r²SCAN-L gives Ni$_2$VZn$_3$ (No. 123) a density of states within about 0.2 eV of the Fermi energy of 0.582 states/eV per atom.
r2SCAN predicts that InNb$_3$ (No. 223) ([110] axis strained by +1.5%, remaining dimensions unchanged) has a density of states within about 0.2 eV of the Fermi energy of 1.476 states/eV per atom, a strain-induced change in total energy of 1.760 meV per atom and a uniaxial tensile stress (negative in compression) of 2.144 GPa.
rev-vdW-DF2 gives Pd3Si (Pm-3m) (on the lattice of Ni3Si) a density of states within about 0.2 eV of the Fermi energy of 0.258 states/eV per atom, a ⟨v$_F$⟩ of 3.263 10⁵ m/s, a G$_H$ of 212.0 GPa, a polycrystalline Young's modulus (Hill) of 579.0 GPa, a C11 of 889.4 GPa and a C12 of 631.1 GPa.
r²SCAN-L gives AgLaMgSi$_2$ (No. 119) a density of states within about 0.2 eV of the Fermi energy of 0.471 states/eV per atom.
PBEsol predicts that Al$_4$V (No. 87) has a density of states within about 0.2 eV of the Fermi energy of 0.629 states/eV per atom.
HSE06 gives Fe$_2$Ir$_4$Pt$_3$ (No. 12) (fixed Fe$_2$Ir$_4$Ni$_3$ cell) a density of states within about 0.2 eV of the Fermi energy of 0.565 states/eV per atom, a spin polarization P close to the Fermi level of 4.48 % and a largest local magnetic moment (spin contribution) of 3.367 μ_B.
SCAN+rVV10 gives TaNbPd (P4/nmm) (-4.5% biaxial strain in the (001) plane) a density of states within about 0.2 eV of the Fermi energy of 0.685 states/eV per atom.
PBEsol gives Co$_2$Ni$_5$Sn (No. 139) a density of states within about 0.2 eV of the Fermi energy of 1.016 states/eV per atom, a spin polarization P close to the Fermi level of -50.95 %, a G$_H$ of 87.46 GPa, a polycrystalline Young's modulus (Hill) of 229.6 GPa, a C11 of 283.9 GPa and a C12 of 160.4 GPa.
PBEsol predicts that AgO$_6$OsTa (No. 149) (-1% equibiaxial strain in (0001)) has a density of states within about 0.2 eV of the Fermi energy of 0.444 states/eV per atom, a spin polarization P close to the Fermi level of 31.79 %, a largest local magnetic moment (spin contribution) of 1.221 μ_B, a strain-induced change in total energy of 1.981 meV per atom and a ⟨σ$_∥$⟩ (tension positive) of -2.363 GPa.
HSEsol+SOC gives ZrAu4 (I4/m) (+1% biaxial strain in the (001) plane) a density of states within about 0.2 eV of the Fermi energy of 0.212 states/eV per atom, a strain-induced change in total energy of 1.093 meV per atom and a ⟨σ$_∥$⟩ (tension positive) of 0.798 GPa.
PBEsol gives CoNiSe$_3$ (No. 36) a density of states within about 0.2 eV of the Fermi energy of 0.689 states/eV per atom.
MGGAC gives AuGa$_3$Zr$_2$ (No. 166) a density of states within about 0.2 eV of the Fermi energy of 0.483 states/eV per atom.